DFT results

amorphous SiO2 with 4.1 OH per nm², band of the torsion of CH3 bonded to N (mixed with the skeletal bend at Si bonded to two C, N and O; skeletal bend at Si bonded to four O; 2 modes per cell) at the reacting site after the step O-H* + SiMe3(NMe2) → O-SiMe2(NMe2)* + CH4, 1.5 nm² cell | PBEsol (remark: not checked against measurements; one small patch, and a learned potential made the glass; the product may have lower forms; less sure, as it couples to atoms that were held) | integrated IR absorption intensity per cell, polarised along the surface normal 1.8 km/mol
layered hexagonal (held flat) GaN with Zn on 16.7% of the cation sites and Nb on 8.33% of the cation sites, stress-free, one quasi-random Ga36Zn8Nb4N48 cell | r2SCAN+rVV10 (remark: the same calculation in HSE06 missed its lab check) | calculated Eg (counting any defect levels) 1.2 eV
the reaction CH3CCH* → CH3CC* + H* on Ru/Si-terminated CsCl-type RuSi(110) | optB88-vdW//rev-vdW-DF2 (remark: the same calculation in rev-vdW-DF2 missed its lab check) | reaction barrier measured from the adsorbed reactant 0.99 eV | Ea,app (from the gas-phase reactant) -0.70 eV
clean RuAl(110), C atom (bonded to 3 H and Si; one of 3 alike) of intact adsorbed SiMe3(NMe2), at a coverage of 1.00/nm² | r2SCAN on r2SCAN+rVV10 geometries (remark: the hole is probably overscreened in this small cell; a charge-transfer final state, so the main line may lie higher) | C Bader charge (core-hole state, incl. hole charge) -1.41 e | gain in QTAIM electron population of the adsorbate due to the core hole (exaggerates the charge transfer) 0.56
MoCl on O/Mo(110) at an O precoverage of 10.7 atoms/nm², in-plane cell area 1.12 nm² | rev-vdW-DF2 (remark: the layer rearranges into a higher form than its reference, and a lower one may exist; the layer has a lower arrangement that the search missed) | nearest-neighbour distance from adsorbate Mo to surface Mo 2.45 angstrom | shortest interfacial Cl–Mo bond, adsorbate Cl to surface Mo 2.62 angstrom | internal Mo-Cl bond length of the adsorbate 2.34 angstrom
amorphous indium-zinc oxide (2:1 In:Zn), In atom (bonded to 6 O; to 5 O without the defect; 3.90 Å from the defect) at an O vacancy (charge +2; the missing O was bonded to 4 In; nearest metals In at 2.0 Å, In at 2.1 Å, In at 2.3 Å, In at 2.6 Å and In at 3.4 Å) | HSE06 on r2SCAN geometries (remark: such values missed their lab check, which had only other elements; a learned potential made the glass) | ¹¹⁵In nuclear quadrupole coupling constant (C_Q) 353 MHz
the aqueous cleavage of the Ge-N bond of Ge(OH)3-NHGe(OH)3 (a cluster model of the oxidised surface of a nitride of Ge) by H2O2 (keeping its O-O bond), 3 further explicit waters, etchant at 1 mol/L, associative path | ωB97M-V/SMD//B3LYP-D4 (remark: this method missed its lab check) | free energy of activation ΔG_act (25 °C, max. rise from reactants or any prior minimum) 57.7 kJ mol⁻¹ | per-bond log10 TST rate (rate in s⁻¹) for 1 M etchant at T = 25 °C 2.7 | log10 k_Eyring (second order, per bond, k in L mol⁻¹ s⁻¹, dilute limit, 25 °C) 2.7
diamond cubic silicon [Fd-3m], interstitial magnesium atom, overall spin moment 1 μB when the defect charge is +1, 0 μB when it is 0 | HISS + one-dimensional multiphonon theory with HSE06 coupling (remark: depends on the cell's size; other routes probably dominate; such values missed their lab check badly, and real capture can be far faster) | σn(T = 300 K) for direct multiphonon capture of an electron at a defect of charge +1 1.8e-14 cm²
bare amorphous InGaZnO4, Hf atom (bonded to 3 N and 5 C, and to O of the surface) of intact adsorbed HfCp(NMe2)3, coverage 0.86 per nm² | r2SCAN ΔSCF on r2SCAN+rVV10 geometries (remark: its lab check passed, but had no case like this; one small patch, and a learned potential made the glass; its calibration, in a metal, may not carry over; less sure for a transition metal in a compound) | Hf 4f7/2 BE (vs. E_vac of the adsorbate-free surface, one-point calibration to experiment) 21.84 eV
CH3C(CH)OH adsorbed on Si-terminated NiSi2(111) | optB88-vdW//rev-vdW-DF2 (remark: the same calculation in rev-vdW-DF2 missed its lab check) | formation energy w.r.t. CH₄(g) + H₂O(g) + H₂(g) 2.62 eV
gaseous C6F14⁺, doublet, cation of: perfluorohexane | ωB97X-D3(BJ) | energy of zero-point vibrations 2.098 eV
a-InGaZnO (In:Ga:Zn = 3:1:1), O atom (bonded to 1 In, 1 Ga and 1 Zn at 1.87 to 2.10 Å), pristine, quenched model 4 | HSE06 on r2SCAN geometries (remark: such values missed their lab check; a learned potential made the glass) | C_Q(¹⁷O) 4.42 MHz
Li substituting for Ru in amorphous Ru₅₀Ta₅₀, sample mean, one value per site | RPBE on r2SCAN geometries (remark: not checked against measurements; a learned potential made the glass; only 2 sites gave a value) | E_f of the substitutional defect relative to bulk Li and bulk Ru 0.85 eV
the gas-phase dissociation InMe2Br⁺ → InMe2⁺ + Br | ωB97M-V//ωB97X-D3(BJ) (remark: not checked against measurements) | dissociation energy at 0 K 0.71 eV
amorphous In-Ga-Zn oxide (In:Ga:Zn = 1:1:4), Zn atom (bonded to 4 O; 3.53 Å from the defect) at interstitial H (charge +1; as a hydroxyl; nearest metals Zn at 2.5 Å, Zn at 2.5 Å, In at 2.6 Å, Zn at 2.7 Å and In at 2.7 Å) | r2SCAN (remark: such values missed their lab check; a learned potential made the glass; includes a lasting rearrangement of the glass) | C_Q(⁶⁷Zn) 19.2 MHz | asymmetry parameter η of the electric field gradient tensor 0.66
aqueous cleavage of the Si-N bond of Si(OH)2-NH in the ring Si(OH)2NH(SiH2NH)2 (a cluster model of silicon nitride) by water, 3 additional explicit water molecules, pure water, direct pathway without an adduct | ωB97M-V/SMD//B3LYP-D4 (remark: this method missed its lab check) | electronic energy change on forming the reactant complex from the isolated reactants -41.3 kJ mol⁻¹ | electronic energy of the transition state relative to the separated reactants (Si-O forms, Si-N breaks and 3 H transfers) 42.1 kJ/mol | ΔEel(separated reactants → product complex) -78.9 kJ mol⁻¹
NH₃ adspecies on the Al termination of Al₃Ta(110) | RPBE//rev-vdW-DF2 (remark: the same calculation in rev-vdW-DF2 missed its lab check on binding energies) | ΔG_ads (harmonic approximation, 200 °C, 10 Pa) 0.54 eV | ΔG_ads (harmonic approximation, 300 °C, 10 Pa) 0.75 eV | ΔG_ads (harmonic approximation, 400 °C, 10 Pa) 0.96 eV
cassiterite (stannic oxide), nitrogen substituting for oxygen, charge 0, spin 1/2, about C2v symmetry, nucleus: Sn with 5 O at 2.05 to 2.08 Å and 1 N at 2.11 Å, 2.11 Å from the atom with the most spin, mean of 2 alike | DD-PBE0 on HSE06 geometries (remark: the isotropic part lacks core polarization) | isotropic ¹¹⁹Sn hyperfine coupling constant A_iso 345 MHz | anisotropic part (A∥ − a)/2 of the ¹¹⁹Sn hyperfine interaction 9.97 MHz
ionizing electron–In(SiH₃)₃ collision producing In(SiH₃)₂ + SiH₃⁺ + 2e in the gas phase | CCSD(T)//ωB97X-D3(BJ) (remark: not checked against measurements) | thermochemical threshold Eth(0 K) 10.69 eV
h-boron nitride, zinc substituting for boron | r2SCAN+rVV10 (remark: this charge state isn't settled) | Q_Bader(Zn), q = +1 1.23 e
niobium phosphide [I4₁md], free-standing [100] NW (diameter 1.21 nm), 24-atom Nb₁₂P₁₂ repeat unit | RPBE on rescaled r2SCAN geometries | Fermi-level DOS per atom 0.471 states/(eV atom)
Σ11 (441)/(-2-25) ATGB (tilt axis [1-10]) in fcc-Al | RPBE (remark: not checked against measurements; a lower structure may exist; the work of separation may be too high; may not be converged) | separation work 1.38 J m-2
an isolated pair of neutral K and Nb atoms, lowest electronic state found, head-on collision, by centre-of-mass energy | scalar-relativistic Hartree-Fock (remark: not checked against measurements) | distance of closest approach r0 at E = 3 eV 2.151 angstrom | distance of closest approach r0 at E = 10 eV 1.735 angstrom | distance of closest approach r0 at E = 30 eV 1.410 angstrom | distance of closest approach r0 at E = 100 eV 1.077 angstrom | distance of closest approach r0 at E = 300 eV 0.817 angstrom | distance of closest approach r0 at E = 1000 eV 0.563 angstrom
the reaction cyclo[CCCH2CH2CCHCH2CH]* + O* → cyclo[CCCH2CH2CCCH2CH]* + OH* on Ru(0001) | optB88-vdW//rev-vdW-DF2 (remark: not checked against measurements) | ΔE_rxn (species adsorbed separately) 0.38 eV